Computed values

Within HSE06+D3, C6H12Bi2O8 (#2) is found to have a mean atomic volume of 12 Å3/atom.